Fe2Mo2O9 [Cmc21]
functional: r²SCAN+U
energy of formation: -1.75 eV per atom